[DFT (PBEsol)] As1 Ga5 N1 Sb3 [Cm] (remark: doubtful: the cell and its end members may not have kept one structure): energy of mixing ΔE_mix (reference states: Ga5As2Sb3 and Ga5N2Sb3, both in space group Cm) = 0.107 meV atom⁻¹